DFT results

## VPd5Cu4 (110) surface (#123), 8.5 Å slab
DFT (r2SCAN) results
density of states within about 0.2 eV of the Fermi energy: 0.519 states/eV per atom
spin polarisation in the vicinity of the Fermi level: 29.10 %
largest local magnetic moment (spin contribution): 2.147 Bohr magnetons

## PdIn2 (I4/mcm)
DFT (PBEsol) results
remark: doubtful
density of states within about 0.2 eV of the Fermi energy: 0.367 states/eV per atom

## Sr2Ag2NiO2Se2 (100) surface (#139), 4.0 Å slab
DFT (PBEsol) results
density of states within about 0.2 eV of the Fermi energy: 0.284 states/eV per atom
spin polarisation in the vicinity of the Fermi level: -53.74 %
largest local magnetic moment (spin contribution): 1.142 Bohr magnetons

## Pt5In, (010) film, about 12 Å thick, with Ag for the outermost Pt
BLYP results
density of states within about 0.2 eV of the Fermi energy: 0.529 states/eV per atom